gaseous NbBr5, 10 Pa partial pressure, N2 buffer gas at 100 Pa by unimolecular rate theory on ωB97M(2)//PBE0-D3(BJ) (remark: the same calculation in ωB97M-V missed its lab check on main-group rates) -> log10(k_max / s⁻¹) for total one-step unimolecular decomposition at 100 °C, with k_max an upper bound -12.6, log10(k_max / s⁻¹) for total one-step unimolecular decomposition at 200 °C, with k_max an upper bound -6.5, log10(k_max / s⁻¹) for total one-step unimolecular decomposition at 300 °C, with k_max an upper bound -2.8, log10(k_max / s⁻¹) for total one-step unimolecular decomposition at 400 °C, with k_max an upper bound -0.4, temperature for an upper-limit total one-step unimolecular decomposition rate of 0.01 s⁻¹ 330 °C
gaseous CH3N(CH3)CH2CHCH2, 10 Pa partial pressure, N2 buffer gas at 100 Pa by unimolecular rate theory on r2SCAN-D4//PBE0-D3(BJ) (remark: the same calculation in ωB97M-V missed its lab check on main-group rates; faster routes may be missing) -> log10(k_max / s⁻¹) for total one-step unimolecular decomposition at 100 °C, with k_max an upper bound -11.4, log10(k_max / s⁻¹) for total one-step unimolecular decomposition at 200 °C, with k_max an upper bound -4.9, log10(k_max / s⁻¹) for total one-step unimolecular decomposition at 300 °C, with k_max an upper bound -0.7, log10(k_max / s⁻¹) for total one-step unimolecular decomposition at 400 °C, with k_max an upper bound 2.0, temperature for an upper-limit total one-step unimolecular decomposition rate of 0.01 s⁻¹ 265 °C
gaseous CH3CCH, 10 Pa partial pressure, N2 buffer gas at 100 Pa by unimolecular rate theory on r2SCAN-D4//PBE0-D3(BJ) (remark: the same calculation in ωB97M-V missed its lab check on main-group rates; faster routes may be missing) -> log10(k_max / s⁻¹) for total one-step unimolecular decomposition at 100 °C, with k_max an upper bound -32.4, log10(k_max / s⁻¹) for total one-step unimolecular decomposition at 200 °C, with k_max an upper bound -22.3, log10(k_max / s⁻¹) for total one-step unimolecular decomposition at 300 °C, with k_max an upper bound -15.7, log10(k_max / s⁻¹) for total one-step unimolecular decomposition at 400 °C, with k_max an upper bound -11.2, temperature for an upper-limit total one-step unimolecular decomposition rate of 0.01 s⁻¹ 800 °C
gaseous CH3C(O)CHCO, 10 Pa partial pressure, N2 buffer gas at 100 Pa by unimolecular rate theory on ωB97M-V//PBE0-D3(BJ) (remark: this method missed its lab check on main-group rates; faster routes may be missing; the fastest channel needs a change of spin, so may be far slower; a ground state's spin is unsure) -> log10(k_max / s⁻¹) for total one-step unimolecular decomposition at 100 °C, with k_max an upper bound -26.1, log10(k_max / s⁻¹) for total one-step unimolecular decomposition at 200 °C, with k_max an upper bound -16.7, log10(k_max / s⁻¹) for total one-step unimolecular decomposition at 300 °C, with k_max an upper bound -10.6, log10(k_max / s⁻¹) for total one-step unimolecular decomposition at 400 °C, with k_max an upper bound -6.3, temperature for an upper-limit total one-step unimolecular decomposition rate of 0.01 s⁻¹ 550 °C
gaseous IrF6, 10 Pa in 100 Pa of N2 by unimolecular rate theory on ωB97M(2)//PBE0-D3(BJ) (remark: the same calculation in ωB97M-V missed its lab check on main-group rates) -> log10(k_max / s⁻¹) for total one-step unimolecular decomposition at 100 °C, with k_max an upper bound -22.5, log10(k_max / s⁻¹) for total one-step unimolecular decomposition at 200 °C, with k_max an upper bound -13.8, log10(k_max / s⁻¹) for total one-step unimolecular decomposition at 300 °C, with k_max an upper bound -8.3, log10(k_max / s⁻¹) for total one-step unimolecular decomposition at 400 °C, with k_max an upper bound -4.7, temperature for an upper-limit total one-step unimolecular decomposition rate of 0.01 s⁻¹ 515 °C
gaseous CH3C(CH2)NC(CH3)NCCH2, 10 Pa partial pressure, N2 buffer gas at 100 Pa by unimolecular rate theory on ωB97M(2)//PBE0-D3(BJ) (remark: the same calculation in ωB97M-V missed its lab check on main-group rates; faster routes may be missing) -> log10(k_max / s⁻¹) for total one-step unimolecular decomposition at 100 °C, with k_max an upper bound -13.4, log10(k_max / s⁻¹) for total one-step unimolecular decomposition at 200 °C, with k_max an upper bound -6.4, log10(k_max / s⁻¹) for total one-step unimolecular decomposition at 300 °C, with k_max an upper bound -1.8, log10(k_max / s⁻¹) for total one-step unimolecular decomposition at 400 °C, with k_max an upper bound 1.4, temperature for an upper-limit total one-step unimolecular decomposition rate of 0.01 s⁻¹ 295 °C
gaseous MoBr3, 10 Pa partial pressure, N2 buffer gas at 100 Pa by unimolecular rate theory on ωB97M(2)//PBE0-D3(BJ) (remark: the same calculation in ωB97M-V missed its lab check on main-group rates) -> log10(k_max / s⁻¹) for total one-step unimolecular decomposition at 100 °C, with k_max an upper bound -31.3, log10(k_max / s⁻¹) for total one-step unimolecular decomposition at 200 °C, with k_max an upper bound -22.1, log10(k_max / s⁻¹) for total one-step unimolecular decomposition at 300 °C, with k_max an upper bound -16.1, log10(k_max / s⁻¹) for total one-step unimolecular decomposition at 400 °C, with k_max an upper bound -12.1
gaseous CHCCHO, 10 Pa in 100 Pa of N2 by unimolecular rate theory on ωB97M-V//PBE0-D3(BJ) (remark: this method missed its lab check on main-group rates; faster routes may be missing) -> log10(k_max / s⁻¹) for total one-step unimolecular decomposition at 100 °C, with k_max an upper bound -35.6, log10(k_max / s⁻¹) for total one-step unimolecular decomposition at 200 °C, with k_max an upper bound -24.8, log10(k_max / s⁻¹) for total one-step unimolecular decomposition at 300 °C, with k_max an upper bound -17.9, log10(k_max / s⁻¹) for total one-step unimolecular decomposition at 400 °C, with k_max an upper bound -13.2